DFT results

Hg3V2O6 [#2]; HSEsol; total magnetic moment per atom: 0.00 μ_B/atom
Nb8Re2O7 [#123]; r²SCAN; total magnetic moment per atom: 0.00 μ_B/atom
Mg4RhPd [#216]; r²SCAN; rigidity modulus: 37 GPa; Young's modulus of elasticity: 96 GPa
Zn4Be3Si3O13 [#218]; r²SCAN; K_0: 145 GPa
TlGaGeSiO6 [#88]; r²SCAN; K_0: 49 GPa
MgNiPt2O6 [#146], temperature: 300; Boltzmann equation in r²SCAN+U (remark: without scattering by spins); average κ_lat (r2SCAN+U, 300 K): 37.8 W/m·K; smallest principal value of the lattice thermal conductivity tensor at 300 K from the Boltzmann transport equation with r²SCAN+U: 36.19 W/m·K; r2SCAN+U Boltzmann-transport phonon thermal conductivity anisotropy factor (highest/lowest direction) at T = 300 K: 1.13
Zr8Tc [#12], (20-1) facet; r²SCAN; surface energy per unit area: 1.68 J/m²
Cu4NbPSe3 [#160]; r²SCAN; calculated band gap: 1.07 eV
AgScTe2 [#164]; r²SCAN+rVV10; total magnetic moment per atom: 0.00 μ_B/atom
Li3Sc2Al15 [#166]; r²SCAN; rigidity modulus: 61 GPa; Young's modulus of elasticity: 146 GPa
NaCuAl2Te4 [#5]; r²SCAN+rVV10; K_0: 40 GPa
Cr2O3 [#71]; r²SCAN+U; calculated band gap: 2.13 eV; vs experiment: Cr2O3 (R-3c): band gap 3.3 eV (mostly optical)
Pb7Ti4Sn3O21 [#146]; r²SCAN; ρ_calc: 8.54 g cm⁻³; E_hull (compound itself excluded from the hull): 42 meV per atom; cohesive energy (E_coh): 5.20 eV per atom
chalcopyrite ZnGeAs2 [I-42d], temperature: 300; r²SCAN+rVV10; lattice contribution to the thermal conductivity at 300 K, maximized over direction (Boltzmann equation, r2SCAN functional): 21.20 W/m·K; isotopically pure average lattice thermal conductivity at 300 K (r2SCAN, BTE): 21.19 W/m·K; four-phonon scattering fraction for heat-carrying modes at 300 K from the Boltzmann transport equation with r2SCAN: 8.8 %; phonon MFP at 50% of cumulative κ_L at 300 K from the Boltzmann transport equation with r2SCAN: 243.2 nm; r2SCAN phonon thermal conductivity in the a direction at 300 K from Boltzmann transport theory: 20.27 W/m·K; κ_ph(300 K) parallel to b from the Peierls–Boltzmann equation at the r²SCAN level: 20.27 W/m·K; vs experiment: thermal conductivity 0.11 W/(cm K), or 11 W/(m K) (300 K)
Li2ZnAl2(CN2)5 [#21]; B3LYP, of the electrons alone, at long wavelengths; birefringence: 0.477; real part of the refractive index: 1.688
La8Cu7O19 [#15]; r²SCAN+U; V/N: 13.1 Å3/atom
Rb2AsTe2 [#12], (001) facet; r²SCAN; surface energy per unit area: 0.18 J/m²
Tb2InGe2 [#127], (100) facet; r²SCAN; surface energy per unit area: 0.86 J/m²
CdIn2SnP4 [#111]; r²SCAN+rVV10; ρ_calc: 4.79 g cm⁻³; E_hull (compound itself excluded from the hull): 13 meV per atom; cohesive energy (E_coh): 3.28 eV per atom
PbMo6O12 [R-3], temperature: 300, mass of: Pb, mass: 20.0; Boltzmann equation in r²SCAN, with Pb's mass set to 20; coherence fraction κ_C/(κ_P + κ_C) at 300 K from r2SCAN BTE calculations with one element's mass modified: 8.76 %; 4-phonon to total scattering rate ratio τ_4ph⁻¹/τ_tot⁻¹ for heat-carrying modes with one element's mass rescaled (phonon BTE, r2SCAN, 300 K): 5.5 %; phonon MFP at 50% κ_L accumulation at 300 K from the r2SCAN BTE with the atomic mass of one element modified: 44.6 nm; a-axis lattice thermal conductivity κ_lat at 300 K with mass substitution on one element (r2SCAN, phonon BTE): 4.30 W/m·K; κ_L along b at 300 K (r2SCAN, phonon BTE, modified mass for one element): 4.30 W/m·K; r²SCAN Boltzmann transport lattice thermal conductivity κ_lat along c at 300 K with an artificial mass for one element: 4.62 W/m·K
ZnAs2Cl2 [R-3m]; HSE06+D3; formation energy: -0.75 eV per atom
Cd4AsP3 [P21], temperature: 300; r²SCAN+rVV10; phonon thermal conductivity along the c axis at 300 K from r2SCAN Boltzmann transport calculations: 1.78 W/m·K
Na3CaAg8 [#160]; r²SCAN; V/N: 21.0 Å3/atom
BiNOF6 [P-1]; r²SCAN+rVV10; calculated band gap: 3.21 eV
delafossite CuTaN2 [#166], (01-12) facet; r²SCAN+rVV10; surface energy per unit area: 1.12 J/m²
Ti2P4O13S [P1]; r²SCAN+rVV10; V/N: 13.4 Å3/atom
Sc2Ge2SeS4 [#164]; r²SCAN; ρ_calc: 3.75 g cm⁻³; E_hull (compound itself excluded from the hull): 134 meV per atom; cohesive energy (E_coh): 4.56 eV per atom
ZnGa4ON4 [#160], temperature: 300, grain: 20; Boltzmann equation in r²SCAN; isotropic average of the lattice thermal conductivity tensor at 300 K (Boltzmann transport, r2SCAN meta-GGA): 64.93 W/m·K; r2SCAN BTE phonon thermal conductivity κ_ph in the direction of poorest heat conduction at 300 K: 46.76 W/m·K; highest-to-lowest directional ratio of lattice thermal conductivity κ_l at 300 K obtained by solving the BTE with r2SCAN force constants: 1.58; mean ratio of phonon line width to phonon frequency at 300 K (DFT-BTE, r2SCAN): 0.50 %; ratio of coherence conductivity κ_c to total lattice thermal conductivity κ_L at 300 K (BTE with the r2SCAN functional): 0.00 %; r2SCAN lattice thermal conductivity at 300 K for a grain size of 20 nm: 11.9 W/m·K
MgTiN2 [#122]; r²SCAN; optical dielectric constant calculated with r2SCAN: 6.08
Mg4VO5 [#87], temperature: 300; r²SCAN+U (remark: without scattering by spins); largest principal value of the r2SCAN+U BTE lattice thermal conductivity tensor at 300 K: 33.86 W/m·K; r2SCAN+U BTE mean phonon thermal conductivity at 300 K neglecting phonon-isotope scattering: 35.00 W/m·K; lattice thermal conductivity along the a axis at 300 K from the Boltzmann transport equation with r2SCAN+U: 32.99 W/m·K; b-axis κ_L at 300 K from the phonon BTE with r2SCAN+U: 32.99 W/m·K; κ_L along c at 300 K (r2SCAN+U, phonon BTE): 33.86 W/m·K
WRe2Te4 [#2], temperature: 600, bands: hse06, carriers: electrons, doping: 19; strained cells' stresses (r²SCAN+rVV10); longitudinal modulus used as AMSET input: 93 GPa
Pt2ThSe4 [#88]; r²SCAN+D4; formation energy: -1.04 eV per atom